{"compound": "BaPdGa6", "space_group": "P4/mmm", "method": "MS2", "remark": "doubtful", "density of states within about 0.2 eV of the Fermi level [states/eV per atom]": 0.349}
{"compound": "Mn2U", "space_group": "#74", "method": "GGA-PBEsol", "density of states within about 0.2 eV of the Fermi level [states/eV per atom]": 1.594}
{"compound": "Al2MgP2", "space_group": "#194", "system": "constrained to the MgIn2P2 lattice", "method": "AM05", "density of states within about 0.2 eV of the Fermi level [states/eV per atom]": 0.057}
{"compound": "HfZrMo2N4", "space_group": "R3m", "method": "GGA-PBEsol", "density of states within about 0.2 eV of the Fermi level [states/eV per atom]": 0.580}
{"compound": "CuGe2P3", "space_group": "#44", "method": "GGA-PBEsol", "density of states within about 0.2 eV of the Fermi level [states/eV per atom]": 0.083, "shear modulus (Hill average) [GPa]": 51.93, "Young's modulus (Hill average) [GPa]": 130.4, "Poisson's ratio (Hill average)": 0.255, "longitudinal speed of sound in a polycrystal [km/s]": 5.995, "transverse speed of sound in a polycrystal [km/s]": 3.437}
{"compound": "Ti6Y2N", "space_group": "P-3m1", "system": "at 4.5 GPa", "method": "HSE06", "density of states within about 0.2 eV of the Fermi level [states/eV per atom]": 0.585}
{"compound": "YWO4", "space_group": "Cmmm", "system": "+3% biaxial strain in the (010) plane, other dimensions held", "method": "GGA-PBEsol", "density of states within about 0.2 eV of the Fermi level [states/eV per atom]": 0.409, "energy relative to the unstrained cell [meV/atom]": 36.13, "mean in-plane stress, positive in tension [GPa]": 14.59}
{"compound": "Mn7NiN2", "space_group": "P4/mmm", "system": "on the lattice of Mn7PdN2", "method": "GGA-PBEsol", "remark": "doubtful", "density of states within about 0.2 eV of the Fermi level [states/eV per atom]": 0.908, "spin polarisation near the Fermi level [%]": -30.46, "largest spin moment on one atom [μB]": 2.942}
{"compound": "Al3Ti4", "space_group": "#191", "system": "-1% uniaxial strain parallel to [11-20]", "method": "r²SCAN", "density of states within about 0.2 eV of the Fermi level [states/eV per atom]": 0.529, "energy relative to the unstrained cell [meV/atom]": 1.334, "uniaxial stress, positive in tension [GPa]": -2.640}
{"compound": "FeB2", "space_group": "#59", "method": "vdW-DF", "density of states within about 0.2 eV of the Fermi level [states/eV per atom]": 0.295}
{"compound": "CdPbP2", "space_group": "P-4m2", "method": "GGA-PBEsol", "density of states within about 0.2 eV of the Fermi level [states/eV per atom]": 0.101, "shear modulus (Hill average) [GPa]": 23.26, "Young's modulus (Hill average) [GPa]": 61.44, "elastic constant C11 [GPa]": 90.34, "elastic constant C12 [GPa]": 33.74, "elastic constant C13 [GPa]": 47.40}
{"compound": "Ag4Mg5Tl", "space_group": "P4/mmm", "method": "HSE06", "density of states within about 0.2 eV of the Fermi level [states/eV per atom]": 0.253}
{"compound": "Ti2FeSi2", "space_group": "#71", "system": "+1.5% shear deformation between [001] and [010]", "method": "r²SCAN+rVV10", "density of states within about 0.2 eV of the Fermi level [states/eV per atom]": 0.684}
{"compound": "PdNi5Fe", "space_group": "#44", "method": "MS-PBEl", "density of states within about 0.2 eV of the Fermi level [states/eV per atom]": 0.963, "spin polarisation near the Fermi level [%]": -67.23, "largest spin moment on one atom [μB]": 3.002}
{"compound": "AlCo2Mo2", "space_group": "#71", "system": "constrained to the Ti2Co2Al lattice", "method": "LDA", "density of states within about 0.2 eV of the Fermi level [states/eV per atom]": 1.020}
{"compound": "RhTi7", "space_group": "Fm-3m", "method": "HSE06", "remark": "doubtful: the average over energy may be far from the value at the Fermi level itself, and can even change the other way", "density of states within about 0.2 eV of the Fermi level [states/eV per atom]": 1.152}
{"compound": "W2B", "space_group": "I4/mcm", "system": "+5.4% shear strain between [001] and [100]", "method": "GGA-PBEsol", "density of states within about 0.2 eV of the Fermi level [states/eV per atom]": 0.544, "energy relative to the unstrained cell [meV/atom]": 17.93, "shear stress [GPa]": 8.834}
{"compound": "Ag3Hf", "space_group": "#221", "system": "constrained to the VAg3 lattice", "method": "GGA-PBEsol", "density of states within about 0.2 eV of the Fermi level [states/eV per atom]": 1.152, "mean Fermi velocity [10⁵ m/s]": 3.206}
{"compound": "Cu3Cr", "space_group": "#221", "system": "constrained to the CrIr3 lattice", "method": "BEEF-vdW", "density of states within about 0.2 eV of the Fermi level [states/eV per atom]": 0.424, "mean Fermi velocity [10⁵ m/s]": 5.729, "spin polarisation near the Fermi level [%]": -18.03, "shear modulus (Hill average) [GPa]": 34.96, "Young's modulus (Hill average) [GPa]": 91.62, "elastic constant C11 [GPa]": 106.6}
{"compound": "Ru2O3", "space_group": "#63", "system": "constrained to the Fe2O3 lattice", "method": "GGA-PBEsol", "density of states within about 0.2 eV of the Fermi level [states/eV per atom]": 0.757}
{"compound": "BiPtSe", "space_group": "#31", "system": "+2.25% shear deformation between [001] and [100]", "method": "WC", "density of states within about 0.2 eV of the Fermi level [states/eV per atom]": 0.529}
{"compound": "Sn2Ir", "space_group": "#225", "system": "ε_biax = +1.5% in the (110) plane", "method": "HSE12s", "density of states within about 0.2 eV of the Fermi level [states/eV per atom]": 0.349, "mean Fermi velocity [10⁵ m/s]": 8.641}
{"compound": "Y4CNS2", "space_group": "#10", "system": "(001) plane strained biaxially by +1.6%, remaining dimensions unchanged", "method": "r²SCAN", "density of states within about 0.2 eV of the Fermi level [states/eV per atom]": 0.218, "energy relative to the unstrained cell [meV/atom]": 8.267, "mean in-plane stress, positive in tension [GPa]": 4.357}
{"compound": "Ba2PdNiSb2", "space_group": "P-6m2", "method": "GGA-PBEsol", "density of states within about 0.2 eV of the Fermi level [states/eV per atom]": 0.893, "spin polarisation near the Fermi level [%]": -10.64, "shear modulus (Hill average) [GPa]": 21.53, "Young's modulus (Hill average) [GPa]": 57.39, "elastic constant C11 [GPa]": 100.9, "elastic constant C12 [GPa]": 69.80}